DFT results

- TiIrO4 (space group No. 65): DFT-PBE (remark: doubtful: it includes the strain energy of another functional's geometry) heat of formation -1.86 eV atom⁻¹